## amorphous In-Ga-Zn-O (In:Ga:Zn = 3:2:1), O atom (bonded to 2 In and 1 Ga; 3.15 Å from the defect) at interstitial H (charge -1; as H on metal; nearest metals In at 1.8 Å, Zn at 2.1 Å, Ga at 2.7 Å, Zn at 3.1 Å and Ga at 3.5 Å)
DFT-r2SCAN results
remark: not checked against measurements; a learned potential made the glass; usually not the lowest form at this charge; without the cell's charged background, about 0.2 eV higher per unit of positive charge; with the core hole its sign may differ
initial-state oxygen 1s core-electron binding energy minus its mean value in the film without defects: -0.58 eV
ΔE_B(O 1s, initial state) with respect to the same site in the defect-free cell: -0.06 eV

## amorphous In-Ga-Zn-O (In:Ga:Zn = 4:1:1), O atom (bonded to 1 In, 1 Ga and 1 Zn; 2.75 Å from the defect) at an O vacancy (charge 0; the missing O was bonded to 2 In, 1 Ga and 1 Zn; nearest metals Zn at 1.7 Å, Ga at 1.7 Å, In at 2.4 Å, In at 2.4 Å and Ga at 3.3 Å)
DFT-r2SCAN results
remark: not checked against measurements; a learned potential made the glass; with the core hole its sign may differ
initial-state oxygen 1s core-electron binding energy minus its mean value in the film without defects: 0.16 eV
ΔE_B(O 1s, initial state) with respect to the same site in the defect-free cell: 0.30 eV

## amorphous In-Ga oxide (In:Ga = 1:1), O atom (neighbours In at 2.07 Å (which has 6 O), In at 2.16 Å (6 O), In at 2.19 Å (5 O), In at 2.21 Å (5 O)), defect-free, quenched sample 7
DFT-r2SCAN results
remark: not checked against measurements; a learned potential made the glass
initial-state oxygen 1s core-electron binding energy minus its mean value in the film without defects: 0.33 eV

## amorphous Ga-Zn oxide (Ga:Zn = 5:1), O atom (bonded to 3 Ga; 3.04 Å from the defect) at an O vacancy with two H 2.7 and 4.2 Å away (charge +2; as one H on metal and a hydroxyl; the missing O was bonded to 3 Ga; the metals nearest to the vacant site are Ga at 2.0 Å, Ga at 2.1 Å, Ga at 2.4 Å, Ga at 2.8 Å and Ga at 3.4 Å)
DFT-r2SCAN results
remark: not checked against measurements; a learned potential made the glass; without the cell's charged background, about 0.2 eV higher per unit of positive charge; with the core hole its sign may differ
initial-state oxygen 1s core-electron binding energy minus its mean value in the film without defects: 0.69 eV
ΔE_B(O 1s, initial state) with respect to the same site in the defect-free cell: 0.42 eV

## amorphous oxide of In and Zn in the atomic ratio 1:2, O atom (of a hydroxyl; neighbours In at 2.15 Å (which has 6 O), In at 2.16 Å (5 O); H at 1.005 Å; 1.01 Å from the defect) at interstitial H (charge +1; as a hydroxyl; nearest metals Zn at 2.2 Å, In at 2.5 Å, In at 2.7 Å, Zn at 2.8 Å and Zn at 2.9 Å)
DFT-r2SCAN results
remark: not checked against measurements; a learned potential made the glass; without the cell's charged background, about 0.2 eV higher per unit of positive charge; with the core hole its sign may differ
initial-state oxygen 1s core-electron binding energy minus its mean value in the film without defects: 0.11 eV
ΔE_B(O 1s, initial state) with respect to the same site in the defect-free cell: 0.52 eV

## amorphous oxide of In and Ga in the atomic ratio 1:2, O atom (bonded to 1 In and 2 Ga; 3.64 Å from the defect) at an O vacancy (charge +2; the missing O was bonded to 1 In and 2 Ga; nearest metals Ga at 1.7 Å, Ga at 2.0 Å, In at 2.5 Å, Ga at 3.0 Å and Ga at 3.0 Å)
DFT-r2SCAN results
remark: not checked against measurements; a learned potential made the glass; without the cell's charged background, about 0.2 eV higher per unit of positive charge; with the core hole its sign may differ
initial-state oxygen 1s core-electron binding energy minus its mean value in the film without defects: 0.33 eV
ΔE_B(O 1s, initial state) with respect to the same site in the defect-free cell: 0.01 eV

## amorphous oxide of In and Zn in the atomic ratio 1:1, O atom (bonded to 1 In and 2 Zn; 1.98 Å from the defect) at interstitial H (charge -1; as a hydroxyl; nearest metals Zn at 2.5 Å, In at 2.6 Å, In at 2.8 Å, Zn at 2.8 Å and In at 3.5 Å)
DFT-r2SCAN results
remark: not checked against measurements; a learned potential made the glass; it may ionize in a larger cell; metals trap two of the electrons, and in HSE06 such forms are almost never as stable as charge +1; includes a lasting rearrangement of the glass; without the cell's charged background, about 0.2 eV higher per unit of positive charge; with the core hole its sign may differ
initial-state oxygen 1s core-electron binding energy minus its mean value in the film without defects: -0.09 eV
ΔE_B(O 1s, initial state) with respect to the same site in the defect-free cell: 0.56 eV

## amorphous oxide of In and Zn in the atomic ratio 1:5, O atom (bonded to 4 Zn; 2.80 Å from the defect) at an O vacancy holding one H (charge -1; as H on metal; the missing O was bonded to 4 Zn; nearest metals Zn at 1.9 Å, Zn at 1.9 Å, Zn at 2.0 Å, Zn at 2.5 Å and In at 3.0 Å)
DFT-r2SCAN results
remark: not checked against measurements; a learned potential made the glass; it may ionize in a larger cell; metals trap two of the electrons, and in HSE06 such forms are almost never as stable as charge +1; without the cell's charged background, about 0.2 eV higher per unit of positive charge; with the core hole its sign may differ
initial-state oxygen 1s core-electron binding energy minus its mean value in the film without defects: -0.19 eV
ΔE_B(O 1s, initial state) with respect to the same site in the defect-free cell: 0.16 eV

## low-density amorphous InGaZnO4 (5.53 g/cm³), O atom (bonded to 1 In, 1 Ga and 1 Zn; to 1 In, 1 Ga and 2 Zn without the defect; 2.25 Å from the defect) at an O vacancy (charge +2; the missing O was bonded to 1 In, 1 Ga and 2 Zn; nearest metals Zn at 1.5 Å, Ga at 2.3 Å, In at 2.4 Å, Ga at 3.2 Å and Zn at 3.3 Å)
DFT-r2SCAN results
remark: not checked against measurements; a learned potential made the glass; without the cell's charged background, about 0.2 eV higher per unit of positive charge; with the core hole its sign may differ
initial-state oxygen 1s core-electron binding energy minus its mean value in the film without defects: -0.22 eV
ΔE_B(O 1s, initial state) with respect to the same site in the defect-free cell: 0.22 eV

## amorphous In-Ga-Zn-O (In:Ga:Zn = 2:1:3), O atom (bonded to 1 In, 1 Ga and 2 Zn; 2.87 Å from the defect) at an O vacancy holding two H (charge 0; as two H on metals; the missing O was bonded to 3 In and 1 Zn; nearest metals In at 2.0 Å, Zn at 2.3 Å, In at 2.5 Å, In at 2.5 Å and Zn at 2.6 Å)
DFT-r2SCAN results
remark: not checked against measurements; a learned potential made the glass; with the core hole its sign may differ
initial-state oxygen 1s core-electron binding energy minus its mean value in the film without defects: 0.74 eV
ΔE_B(O 1s, initial state) with respect to the same site in the defect-free cell: 0.01 eV

## amorphous oxide of Ga and Zn in the atomic ratio 1:5, O atom (bonded to 1 Ga and 2 Zn; to 1 Ga and 3 Zn without the defect; 2.78 Å from the defect) at interstitial H (charge -1; as H on metal; nearest metals Zn at 1.6 Å, Ga at 1.7 Å, Ga at 3.1 Å, Zn at 3.2 Å and Zn at 3.4 Å)
DFT-r2SCAN results
remark: not checked against measurements; a learned potential made the glass; usually not the lowest form at this charge; without the cell's charged background, about 0.2 eV higher per unit of positive charge; with the core hole its sign may differ
initial-state oxygen 1s core-electron binding energy minus its mean value in the film without defects: -0.32 eV
ΔE_B(O 1s, initial state) with respect to the same site in the defect-free cell: -0.54 eV

## amorphous In-Ga-Zn-O (In:Ga:Zn = 1:4:1), O atom (bonded to 3 Ga; 3.18 Å from the defect) at interstitial H (charge +1; as a hydroxyl; nearest metals Ga at 2.4 Å, Ga at 2.4 Å, Ga at 2.8 Å, Zn at 2.9 Å and Ga at 3.0 Å)
DFT-r2SCAN results
remark: not checked against measurements; a learned potential made the glass; without the cell's charged background, about 0.2 eV higher per unit of positive charge; with the core hole its sign may differ
initial-state oxygen 1s core-electron binding energy minus its mean value in the film without defects: 0.56 eV
ΔE_B(O 1s, initial state) with respect to the same site in the defect-free cell: -0.12 eV